Q: What does r²SCAN molecular dynamics give for the recoil ejection of HfS4 from the surface of reconstructed bare m-HfO₂ (001) doped with S on O sites (8.5 nm⁻²) (outward-normal kick to the whole HfS₄ group incl. shared ligands, 2 Hf-O and 7 S-Hf bonds to the surface, Hf 1.38 Å below the highest atom, 1.06 nm² cell, 0 K, one trajectory, 17.59 eV recoil, departing fragment = kicked atoms plus ligands that stayed on them, minus any that broke away)?
A: The rise of the departing fragment at 173.79 fs is 3.78 Å, the rise of the departing fragment at 194.79 fs is 4.02 Å, the rise of the departing fragment at 242.64 fs is 4.53 Å and the rise of the departing fragment at 296.81 fs is 5.03 Å.

Task: estimate the r²SCAN molecular dynamics result for the recoil ejection of AlF from the surface of fluorinated α-Al₂O₃(0001) (15.3 bridging F nm⁻²) (7.416 eV recoil along the outward surface normal applied to AlF as a unit, bridging ligands included, 3 Al-O, 2 Al-F and 1 F-Al surface bonds, Al 0.84 Å beneath the topmost atom, 1.37 nm² supercell, T = 0 K, single MD trajectory, fragment taken as the kicked atoms with any ligands carried along, less any that detached) (remark: may be off, as the trajectory didn't conserve energy well).
Answer: rise of the departing fragment at 9.66 fs 0.51 Å, rise of the departing fragment at 23.48 fs 1.07 Å, rise of the departing fragment at 39.44 fs 1.56 Å, rise of the departing fragment at 59.3 fs 2.07 Å, rise of the departing fragment at 77.01 fs 2.52 Å and rise of the departing fragment at 106.74 fs 3.01 Å

Q: What does r²SCAN molecular dynamics give for the recoil ejection of WH from the surface of clean W(110) surface after addition of 10.6 H/nm² (outward normal recoil on the WH moiety as a whole, bridging ligands shared with neighbours included, surface coordination 10 W-W/2 W-H/2 H-W, W 1.06 Å down from the highest atom, 0.85 nm² surface cell, 0 K, 11.46 eV, one trajectory, ejecta defined as the kicked atoms with ligands still bound, less any that have separated)?
A: The rise of the departing fragment at 16.19 fs is 0.55 Å, the rise of the departing fragment at 31.59 fs is 1.02 Å, the rise of the departing fragment at 50.38 fs is 1.53 Å, the rise of the departing fragment at 70.54 fs is 2.01 Å, the rise of the departing fragment at 96.57 fs is 2.51 Å and the rise of the departing fragment at 129.9 fs is 3.02 Å.